## BaCaF4 (P4/mmm)
r2SCAN results
number of electrons in occupied 5p states per Ba atom: 5.9
VBM-referenced center of mass of the occupied Ba 5p partial DOS: -8.21 eV
number of electrons in occupied 2p states per F atom: 5.8
VBM-referenced center of mass of the occupied F 2p partial DOS: -1.03 eV

## Sc5Ga2Sn2 (Cmce)
r2SCAN results
average Bader charge of Sc: 1.47 e
average Bader charge of Ga: -1.88 e
average Bader charge of Sn: -1.79 e

## Tl3Br2Cl (Immm)
r2SCAN+rVV10 results
electron DOS mass m_de: 0.80 m_0
conduction band effective density of states N_c at room temperature: 1.8e+19 per cm³
energy separation between the two lowest conduction bands: 1.01 eV
m_h*: 0.44 m_0
hole DOS effective mass: 1.0 m_0
effective density of states at the valence band edge at room temperature: 2.7e+19 per cm³

## Li2Pt(OH)6 (P-3)
r2SCAN+rVV10 results
compression modulus: 52 GPa

## Ni2FeO4 (Fd-3m)
r2SCAN results
⟨μ_spin(Fe)⟩ including induced moments: 2 μB

## Sr2CoSbO6 (P2_1/c)
r2SCAN+U results
number of electrons in occupied 3d states per Co atom: 6.7
VBM-referenced center of mass of the occupied Co 3d partial DOS: -4.85 eV
number of electrons in occupied 5s states per Sb atom: 0.6
VBM-referenced center of mass of the occupied Sb 5s partial DOS: -8.10 eV
number of electrons in occupied 5p states per Sb atom: 1.0
VBM-referenced center of mass of the occupied Sb 5p partial DOS: -4.62 eV

## Ti2FeAl (P4/mmm)
r2SCAN results
reflectance at 450 nm: 55 %
reflectance at 550 nm: 54 %
reflectance at 633 nm: 52 %
reflectance at 650 nm: 52 %

## C15H13N3O2S (P-1)
r2SCAN+rVV10 results
m_e* at 2° from a: 5.5 m_0